DFT results

Compound; Space group; Case; Method; Remark; Largest host-atom relaxation distance [Å]
Ca2NPdRh; P4/mmm, No. 123; neutral point defect V_Pd, 40-atom supercell; DFT (r2SCAN); -; 0.072
Hf2SnGeO8; P2/m; neutral H interstitial, 24-atom cell; DFT (r2SCAN); -; 0.204
LaScZn2; P4/mmm, No. 123; neutral point defect Zn_i, 32-atom supercell; DFT (r2SCAN); -; 0.369
CaCuNiSi2; I-4m2, No. 119; neutral point defect N_i, 25-atom supercell; DFT (r2SCAN); -; 0.467
ClF2GeRb; P2_1/m, No. 11; neutral point defect Ar_i, 40-atom supercell; DFT (r2SCAN); -; 2.302
hexagonal antiperovskite Ba3NNa; -; neutral point defect B_i, 30-atom supercell; DFT (r2SCAN); -; 1.076
RbMnVBr6; P312; neutral H interstitial, 27-atom cell; DFT (r2SCAN); -; 0.891
WMoS2Te2; P-3m1; neutral Te interstitial, 48-atom cell; r2SCAN+rVV10; -; 0.837
ordered Zr0.5Ti0.5IrCoZn; P-4m2, No. 115; neutral point defect V_Ir, 32-atom supercell; DFT (r2SCAN); -; 0.160
Al2MnTi; P4/mmm, No. 123; neutral point defect C_i, 32-atom supercell; DFT (r2SCAN); -; 0.075
CrPt6In; P4/mmm; neutral C interstitial, 32-atom cell; DFT (PBEsol); -; 0.161
rubidium calcium chloride (RbCaCl3); R3c, No. 161; neutral point defect V_Cl, 30-atom supercell; DFT (r2SCAN); -; 0.493
Au4Ba2GaGe3; P-4m2, No. 115; neutral point defect H_i, 30-atom supercell; DFT (r2SCAN); -; 0.252
Sc2In3GaN6; C2/m; neutral Ga-on-Sc antisite, 36-atom cell; DFT (r2SCAN); doubtful: the cells may differ in a second way, such as a distortion that only some of them made, so their differences needn't come from the stated change; 0.250
CoO3Pd; R-3, No. 148; neutral point defect O_i, 40-atom supercell; DFT (r2SCAN); -; 1.056
AgAuPdSc; I-4m2, No. 119; neutral point defect H_i, 32-atom supercell; DFT (r2SCAN); -; 0.060
Hf2S4Se2Sn; Cm, No. 8; neutral point defect Se_i, 27-atom supercell; r2SCAN+D3(BJ); -; 1.095
Ba3BiO9Rh2; P-3m1, No. 164; neutral point defect Bi_i, 30-atom supercell; DFT (r2SCAN); -; 2.767
chromium pentafluoride (CrF5); C2/c, No. 15; neutral point defect Cu_i, 36-atom supercell; r2SCAN+rVV10; -; 0.240
In2Ga3Al2Sb7; Imm2; neutral Al interstitial, 28-atom cell; DFT (r2SCAN); -; 1.964
Au3Ba4Zn; Pmm2, No. 25; neutral point defect V_Zn, 32-atom supercell; DFT (r2SCAN); -; 0.261
GaPt6Ti; P4/mmm, No. 123; neutral point defect N_i, 32-atom supercell; DFT (r2SCAN); -; 0.246
Al2GaNiRh2Ti3; Amm2, No. 38; neutral point defect N_i, 27-atom supercell; DFT (r2SCAN); -; 0.377
CdZn3S2Se2; P-4m2; neutral Cd interstitial, 32-atom cell; DFT (r2SCAN); -; 0.301
ordered Sc7Hf0.5Ti0.5; Amm2, No. 38; neutral point defect Hf_i, 32-atom supercell; DFT (r2SCAN); -; 0.695
Sc4Pd2Al; R-3m; neutral Al interstitial, 28-atom cell; DFT (r2SCAN); -; 3.083
S2Te3Y6Zn; C2/m, No. 12; neutral point defect Te_i, 36-atom supercell; DFT (r2SCAN); doubtful: a label or description may not fit the structure that was computed; 3.995
Li2TiN2; P-3m1; neutral H interstitial, 45-atom cell; DFT (r2SCAN); -; 0.094
Au4AgZn2Al; R-3m; neutral Au-on-Zn antisite, 32-atom cell; DFT (r2SCAN); -; 0.243
Ga4NP3; P3m1; neutral P-on-Ga antisite (site 2 of 4), 32-atom cell; DFT (r2SCAN); -; 0.563
Al3Mo2V2; R-3m, No. 166; neutral point defect v_Mo, 28-atom supercell; DFT (r2SCAN); -; 0.097
KCrC4H4O10; C2/m, No. 12; neutral point defect F_i, 40-atom supercell; hybrid DFT (HSE06); -; 1.393